Q: What does r2SCAN+D3(BJ)+SOC give for LaAuSi in Cmcm, No. 63?
A: The density of states within about 0.4 eV of the Fermi energy is 0.478 states/eV per atom.

Q: What does EV93 give for the (100) facet of Hg₂ZnO₃ in Cmc2₁, No. 36 (10.5 Å thick film)?
A: The conduction band minimum below the vacuum level is 3.96 eV.

Task: estimate the PET-MAD-S 1.6 (machine-learned potential) result for V_{Ti}[0] in TiHf₂C₂N in P3m1, No. 156 (24-atom cell, chemical potentials of the pure elements).
Answer: E_f 6.59 eV

Q: What does TPSS give for ordered SrPdSi₀.₅Ge₂.₅ in Amm2, No. 38 (remark: doubtful: it includes the strain energy of another functional's geometry)?
A: The excess enthalpy over a mechanical mixture of I4mm SrPdSi₃ and I4mm SrPdGe₃ is 3.073 meV per atom.